the gas-phase oxidative addition Ni(PF3)3 + H2 → NiH2(PF3)3 by ωB97M-V//ωB97X-D3(BJ) (remark: this method missed its lab check on transition metals' reaction enthalpies; a species has a lower, rearranged form) -> ΔH_rxn at 298 K 1.8 kJ mol⁻¹, ΔG_rxn (100 °C, 1 bar) 49.1 kJ mol⁻¹, ΔG_rxn (200 °C, 1 bar) 61.9 kJ mol⁻¹, ΔG_rxn (300 °C, 1 bar) 74.7 kJ mol⁻¹, ΔG_rxn (400 °C, 1 bar) 87.6 kJ mol⁻¹
gas-phase reaction Ti(OMe)4 → TiH(OMe)3 + HCHO by ωB97M-V//PBE0-D3(BJ) (remark: not checked against measurements) -> enthalpy of reaction at 298 K 225.1 kJ mol⁻¹, ΔG (298 K, 1 bar) 180 kJ mol⁻¹, ΔG (500 K, 1 bar) 147 kJ mol⁻¹, ΔG (700 K, 1 bar) 113 kJ mol⁻¹
the gas-phase reaction Zr(nPr)(OMe)3 → ZrH(OMe)3 + propene by ωB97M(2)//PBE0-D3(BJ) (remark: not checked against measurements) -> enthalpy of reaction at 298 K 106.4 kJ mol⁻¹
the gas-phase protolysis SnCl2 + HCOOH → Sn(HCOO)Cl + HCl by r2SCAN-D4//ωB97X-D3(BJ) -> ΔH_rxn at 298 K -3.2 kJ mol⁻¹
the gas-phase reaction SiH2Br2 → SiHBr2 + H by PBE0-D3(BJ) (remark: not checked against measurements) -> enthalpy of reaction at 298 K 353.9 kJ mol⁻¹, entropy change of the reaction at 298 K and 1 bar 124 J/(mol K)
gas-phase reaction InCl3 + HF → InFCl2 + HCl by ωB97M-V//PBE0-D3(BJ) (remark: not checked against measurements) -> enthalpy of reaction at 298 K 53.4 kJ mol⁻¹, ΔG (298 K, 1 bar) 49 kJ mol⁻¹, ΔG (500 K, 1 bar) 47 kJ mol⁻¹, ΔG (700 K, 1 bar) 44 kJ mol⁻¹
gas-phase reaction Hf(MeCp)(NMe2)3 → Hf(MeCp)H(NMe2)2 + MeN=CH2 by CCSD(T)//PBE0-D3(BJ) (remark: not checked against measurements) -> enthalpy of reaction at 298 K 181.0 kJ mol⁻¹
reaction of Ni(CH₂CHCH₂)₂ with N₂H₄ to form Ni(CH₂CHCH₂)(NH₂NH) and CH₃CHCH₂ in the gas phase by PBE0-D3(BJ)//ωB97X-D3(BJ) (remark: the same calculation in ωB97M-V missed its lab check on transition metals' reaction enthalpies) -> ΔH_rxn at 298 K 14.9 kJ mol⁻¹
the gas-phase reaction cyclo[C(CH2CH3)(SiI3)CHCHCHCH] → cyclo[CHCHCHCHCI(CH2CH3)] + SiI2 by CCSD(T)//PBE0-D3(BJ) (remark: not checked against measurements) -> enthalpy of reaction at 298 K 271.1 kJ mol⁻¹
reaction of Al(CH₃)₃ with HI to form Al(CH₃)₂I and CH₄ in the gas phase by PBE0-D3(BJ)//ωB97X-D3(BJ) -> ΔH_rxn at 298 K -164.1 kJ mol⁻¹
gas-phase reaction TiCl3(NHEt) → TiHCl3 + HN=CHMe by PBE0-D3(BJ) (remark: not checked against measurements) -> enthalpy of reaction at 298 K 231.2 kJ mol⁻¹, ΔrS(298 K, 1 bar) 159 J/(mol K)
the gas-phase reaction Rh(EtCp)(cod) → Rh(EtCp) + cod, cod: 1,5-cyclooctadiene by PBE0-D3(BJ) (remark: not checked against measurements) -> enthalpy of reaction at 298 K 359.9 kJ mol⁻¹, entropy change of the reaction at 298 K and 1 bar 235 J/(mol K)
gas-phase reaction Hf(MeCp)2Me(OMe) + HF → Hf(MeCp)MeF(OMe) + MeCpH by ωB97M-V//PBE0-D3(BJ) (remark: not checked against measurements) -> enthalpy of reaction at 298 K -41.6 kJ mol⁻¹, ΔG (298 K, 1 bar) -62 kJ mol⁻¹, ΔG (500 K, 1 bar) -76 kJ mol⁻¹, ΔG (700 K, 1 bar) -89 kJ mol⁻¹
gas-phase reaction MgH2 + H2O → MgH(OH) + H2 by CCSD(T)//PBE0-D3(BJ) (remark: not checked against measurements) -> enthalpy of reaction at 298 K -111.1 kJ mol⁻¹
gas-phase reaction MoO2Br2 + SiH(NH2)3 → MoH(O)2Br + SiBr(NH2)3, second reactant: a molecular model of a hydride on nitride; surface modeled: silicon nitride by PBE0-D3(BJ)//ωB97X-D3(BJ) (remark: not checked against measurements) -> ΔH_rxn at 298 K 25.8 kJ mol⁻¹
gas-phase reaction cyclo[C(CH2CH3)(SiI3)CHCHCHCH] → cyclo[C(CHCH3)CHCHCHCH] + SiHI3 by ωB97M(2)//PBE0-D3(BJ) (remark: not checked against measurements) -> enthalpy of reaction at 298 K 132.0 kJ mol⁻¹
the gas-phase protolysis TaI5 + HCl → TaClI4 + HI by r2SCAN-D4//ωB97X-D3(BJ) (remark: the same calculation in ωB97M-V missed its lab check on transition metals' reaction enthalpies) -> ΔH_rxn at 298 K -20.4 kJ mol⁻¹
the gas-phase abstraction IrH(CO)4 + CH3 → Ir(CO)4 + CH4 by PW6B95-D3(BJ)//ωB97X-D3(BJ) (remark: the same calculation in ωB97M-V missed its lab check on transition metals' reaction enthalpies; strong spin-orbit coupling is left out) -> ΔH_rxn at 298 K -145.6 kJ mol⁻¹
gas-phase reaction ScEt3 → ScHEt2 + C2H4 by PBE0-D3(BJ) (remark: not checked against measurements) -> enthalpy of reaction at 298 K 132.1 kJ mol⁻¹, ΔrS(298 K, 1 bar) 146 J/(mol K)
reaction of IrF₆ with CH₃OH to form Ir(CH₃O)F₅ and HF in the gas phase by ωB97M-V//ωB97X-D3(BJ) (remark: this method missed its lab check on transition metals' reaction enthalpies; strong spin-orbit coupling is left out) -> ΔH_rxn at 298 K -63.2 kJ mol⁻¹, ΔG_rxn (100 °C, 1 bar) -63.5 kJ mol⁻¹, ΔG_rxn (200 °C, 1 bar) -63.6 kJ mol⁻¹, ΔG_rxn (300 °C, 1 bar) -63.8 kJ mol⁻¹, ΔG_rxn (400 °C, 1 bar) -64.1 kJ mol⁻¹
gas-phase addition of HI to RuO₄ to form RuO₃(OH)I by PBE0-D3(BJ)//ωB97X-D3(BJ) (remark: not checked against measurements; a species has a lower, rearranged form) -> ΔH_rxn at 298 K 55.7 kJ mol⁻¹
gas-phase reaction Sn(Me-amd)2 + H2O → Sn(OH)(Me-amd) + HMe-amd, Me-amd: N,N'-dimethylacetamidinato by PBE0-D3(BJ) (remark: not checked against measurements) -> enthalpy of reaction at 298 K 12.8 kJ mol⁻¹, ΔrS(298 K, 1 bar) 32 J/(mol K)
the gas-phase reaction AlClF2 → AlF2 + Cl by ωB97M(2)//PBE0-D3(BJ) (remark: not checked against measurements) -> enthalpy of reaction at 298 K 477.9 kJ mol⁻¹
gas-phase reaction WHCl5 → WCl4 + HCl by r2SCAN-D4//PBE0-D3(BJ) (remark: not checked against measurements) -> enthalpy of reaction at 298 K 2.1 kJ mol⁻¹